Simulation summary

monoclinic Cu2HgSSe3Si (space group #8), F-for-S substitution (FS) / HSE06 / (0/+) CTL above the VBM 1.08 eV / (0/+) CTL below the CBM 0.00 eV
beta-Ga2O3, C–Ga complex (C(O)–Ga(i)) / PBE0 (remark: C_O–Ga_i(+7) may not be converged; C_O–Ga_i(+6) may not be converged) / (6+/7+) CTL above the VBM 1.95 eV
triclinic F3OSb (space group #2), Si-for-Sb substitution (SiSb), 2i position, fractional coordinates 0.03, 0.03, 0.21 / HSE06 / (−/0) CTL above the VBM 1.51 eV / (−/0) CTL below the CBM 3.38 eV
orthorhombic AlLa3O6 (space group #36), La self-interstitial (La(i)) / r2SCAN with HSE06 band edges / (−/0) CTL above the VBM 5.50 eV / (−/0) CTL below the CBM 0.30 eV